compound; symmetry; case; theory; remark; initial-state B 1s binding-energy shift from the perfect crystal (mean over 12 atoms 2.6 Å from the defect's centre) [eV]
BN; F-43m; Cu on B's site, charge -2; r²SCAN; such values missed their lab check, which had only other elements; -1.48